Mo2W2Te5Se3 in Pm; r2SCAN+rVV10; average distance from Se to its 3 nearest neighbors: 2.540 Å; average distance from Te to its 3 nearest neighbors: 2.718 Å
In3GaTeSe3 in Pm; r²SCAN; average distance from Se to its 3 nearest neighbors: 2.626 Å
TeSe3O8 in Pm; r2SCAN+D3(BJ); average distance from Se to its 3 nearest neighbors: 1.742 Å; average distance from Te to its 3 nearest neighbors: 1.919 Å
La3Tl3Se2STe3 in Cm; r²SCAN; average distance from Se to its 3 nearest neighbors: 3.020 Å; average distance from S to its 3 nearest neighbors: 2.873 Å
ordered WTe1.5Se0.5 in Cm; r2SCAN+rVV10; average distance from Se to its 3 nearest neighbors: 2.547 Å; average distance from Te to its 3 nearest neighbors: 2.719 Å
Ti2Te5Se in Pm; r2SCAN+D3(BJ); average distance from Se to its 3 nearest neighbors: 2.619 Å; average distance from Te to its 3 nearest neighbors: 2.835 Å
In3GaTe2Se2 in Cm; r2SCAN+D3(BJ); average distance from Se to its 3 nearest neighbors: 2.616 Å
Sb2OSSe in C2/m; r2SCAN+D3(BJ); average distance from Se to its 3 nearest neighbors: 2.759 Å
ZrHf2S2TeSe3 in Cm; r2SCAN+D3(BJ); average distance from Se to its 3 nearest neighbors: 2.682 Å; average distance from Te to its 3 nearest neighbors: 2.884 Å
Al2ZnSe2S2 in P2; r²SCAN; average distance from Se to its 3 nearest neighbors: 2.417 Å; average distance from S to its 3 nearest neighbors: 2.302 Å
Sn2Ge2SSe3 in Pm; r2SCAN+rVV10; average distance from Se to its 3 nearest neighbors: 2.632 Å